Calculated properties

Task: estimate the PBEsol ΔSCF on r²SCAN+rVV10 geometries result for a C atom (bonded to H, C and N; one of 2 alike) of intact adsorbed imidazole on (110) surface of molybdenum with a 2×1 superstructure of oxygen in threefold hollows at half-monolayer coverage (surface concentration Γ = 0.89 nm⁻²) (remark: not checked against measurements; at best metastable, as a reacted form is lower).
Answer: core-level C 1s binding-energy shift (relative to C bonded to H, C and N in gaseous imidazole, a mean over 2 such atoms, after adding the adsorbate-free surface's work function) -0.42 eV

Task: estimate the DD-r²SCAN result for a vanadium-for-La substitution in hexagonal La2O3 (#164) (net spin moment: 2 μB for charge 0, 3 μB for charge -1).
Answer: mass-weighted displacement ΔQ between the charge states (0/-1) 7.70 amu^½ Å and largest displacement of an atom between the charge states (0/-1) 0.82 Å

Task: estimate the binary-encounter-Bethe (BEB) theory on G0W0 levels//ωB97X-D3(BJ) result for gaseous BMe(OH2) (name: aqua(methyl)boron) (remark: not checked against measurements).
Answer: total electron-impact ionization cross section at 10 eV 0.0882 Å², total electron-impact ionization cross section at 12 eV 0.468 Å², total electron-impact ionization cross section at 15 eV 1.18 Å², total electron-impact ionization cross section at 20 eV 2.85 Å², total electron-impact ionization cross section at 30 eV 5.37 Å² and total electron-impact ionization cross section at 50 eV 7.46 Å²

Q: What does RPBE on r²SCAN geometries give for Au diffusion via vacancies in CMo (#187) (substitutional on the Mo site, paired with a Mo vacancy, chemical potentials limited by the elemental phases or spontaneous vacancy formation, competing compounds neglected) (remark: the same calculation in r2SCAN missed its lab check; diffusion in real samples may be far faster)?
A: The activation energy of diffusion with equilibrium vacancies (Mo-rich) is 8.06 eV and the activation energy of diffusion with equilibrium vacancies (C-rich) is 7.69 eV.

Task: estimate the HISS result for a Re-for-Ga substitution in GaP (net spin moment: 0 μB for charge 0, 1 μB for charge -1) (remark: such values missed their lab check).
Answer: emission width at 0 K (electron capture at charge 0) 0.14 eV and emission width at 0 K (hole capture at charge -1) 0.15 eV

Q: What does rev-vdW-DF2//r²SCAN+rVV10 give for the reaction O(surface) + F2(g) → 2 F(surface) + 1/2 O2(g) on tetragonal SrTiO3(001) (TiO2 termination), clean at the outset, after O→F exchange of 0.8 O per nm² with 2 F per O removed (cell area 1.21 nm²) (remark: not checked against measurements)?
A: The mean reaction energy (from zero up to this coverage) is -5.35 eV.

Q: What does DD-PBE0 on HSE06 geometries give for a defect pair of a F-for-O substitution and a La-for-Hf substitution in HfO4Zr (#7) (polar orthorhombic phase, Hf and Zr in alternate (001) planes, charge +1, spin 1/2, on the O site with 1 Hf and 2 Zr at a mean 2.11 Å, about C1 symmetry, nucleus: F with 2 Zr at 2.12 to 2.21 Å and 1 La at 2.45 Å, part of the defect, 3.41 Å from the atom with the most spin) (remark: a lower, rearranged state exists)?
A: The isotropic ¹⁹F hyperfine coupling a is 0.39 MHz, the axial ¹⁹F hyperfine coupling b (A∥ = a + 2b) is 1.33 MHz and the net spin on the atom (in its Voronoi cell) is 0.000 electrons.

Task: estimate the r²SCAN on HSE06 geometries result for Ga on Al's site next to interstitial N in wurtzite AlN (P63mc) (charge +2, spin 1/2, about C1 symmetry, nucleus: Al with 4 N at 1.83 to 2.00 Å, 2.48 Å from the atom with the most spin) (remark: the isotropic part lacks core polarization).
Answer: isotropic ²⁷Al hyperfine coupling a 31.3 MHz and axial ²⁷Al hyperfine coupling b (A∥ = a + 2b) 5.06 MHz

Task: estimate the HSE06 on r²SCAN geometries result for Si on the C sublattice at the Si-terminated core of the 90° basal-plane Shockley partial in CSi (#186) (4H polytype, Burgers vector 1/3⟨1-100⟩, line along ⟨11-20⟩, glide plane (0001), core structure: glide set, with the single-period reconstruction, one defect per 12.3 Å of line) (remark: not checked against measurements).
Answer: most stable charge state (at the core, Fermi level at mid-gap) 0.00 e, most stable charge state (in the bulk, Fermi level at mid-gap) 0.00 e, transition level above the bulk valence band (+2/0, at the core) 1.04 eV and transition level above the bulk valence band (+1/0, in the bulk) 0.29 eV

Task: estimate the hybrid DFT (HSE06) result for a defect pair of a Nb-for-Hf substitution and a Si-for-Hf substitution in monoclinic HfO2 (net spin moment: 0 μB for charge +1, 1 μB for charge 0) (remark: such barriers missed their lab check, and real ones can be far lower).
Answer: classical capture barrier from the configuration-coordinate curves (electron capture at charge +1) 0.16 eV and Marcus capture barrier (electron capture at charge +1) 0.14 eV

Q: What does ωB97X-D3(BJ) (ωB97X-V for some structures) give for the ligand redistribution WH2(O)F2(g) + SiH4(g) → WH3(O)F(g) + SiH3F(g)?
A: The activation entropy at 298 K and 1 bar (from separated reactants, singlet path) is -145.1 J/(mol K) and the zero-point contribution to the activation enthalpy (from separated reactants, singlet path) is 8.6 kJ/mol.

Task: estimate the rev-vdW-DF2 result for N adatom on Ru(0001) with a preadsorbed N,N′-dimethylacetamidinate coverage of 3.1 nm⁻² (1.59 nm² cell, Me-amd: N,N'-dimethylacetamidinate).
Answer: shortest bond from adsorbate N to surface Ru 1.91 Å

Task: estimate the r²SCAN+rVV10 result for the etch step (*Si)2GeCl2 + HCl(g) → (*Si)GeCl3 + *SiH (HCl breaking the Ge-Si back bond; once the site has reacted with 1 HCl) on Si0.5Ge0.5(100)-(2×1):Cl (one Cl per dimer atom) (Ge center, neighbors before reaction Cl (2.17 Å), Cl (2.19 Å), Si (2.41 Å) and Si (2.43 Å), scission of the 2.43 Å bond, 1.22 nm² cell) (remark: this method missed its lab check on barriers; includes the strain of a crowded layer; one random arrangement of the alloy).
Answer: activation barrier (from the adsorbed state) 1.78 eV, transition-state energy (relative to the separated reactants) 1.57 eV, reverse barrier 2.00 eV and overall barrier (largest rise from any state to a later one) 1.78 eV

Task: estimate the ωB97X-D3(BJ) result for gaseous Y(OAc)3⁺ (doublet, cation of: tris(acetato)yttrium).
Answer: Hirshfeld charge on the Y atom 0.94 e, least positive Hirshfeld charge on one acetato ligand -0.19 e, most positive Hirshfeld charge on one acetato ligand 0.41 e, Hirshfeld spin population on the Y atom 0.00, lowest Hirshfeld spin population on one acetato ligand 0.00 and highest Hirshfeld spin population on one acetato ligand 1

Task: estimate the hybrid DFT (HSE06) result for N on O's site next to S on O's site in wurtzite ZnO (P63mc) (in its lowest form at each charge) (remark: not checked against measurements).
Answer: lowest principal value of the elastic dipole (positive if it expands the crystal) (charge +1, Fermi level at the valence band top) 5.8 eV, middle principal value of the elastic dipole (positive if it expands the crystal) (charge +1, Fermi level at the valence band top) 17.4 eV and highest principal value of the elastic dipole (positive if it expands the crystal) (charge +1, Fermi level at the valence band top) 18.7 eV

Task: estimate the PW6B95-D3(BJ)//ωB97X-D3(BJ) result for the gas-phase reaction Hf(MeCp)2(CH3)2 + SiH(NH2)3 → HfH(MeCp)(CH3)2 + Si(NH2)3(cyclo[C(CH3)CHCHCHCH]) (second reactant: a molecular model of a hydride on nitride; surface modeled: silicon nitride) (remark: not checked against measurements).
Answer: reaction enthalpy at 298 K 205.8 kJ/mol